With GGA-PBE, we obtain for the Ru-Cu compound RuCu (C2/m, #12) a mean distance from the Ru site to its 12 nearest neighbours of 2.646 Å.
Calculations on the Co-Ni-Ru-Cu compound Co4NiRuCu2 (P2/m, #10) with GGA-PBEsol yield a mean distance from the Ru site to its 12 nearest neighbours of 2.522 Å.
Calculations on RuCu3 (C2/m) with GGA-PBEsol yield a mean distance from the Ru site to its 12 nearest neighbours of 2.576 Å.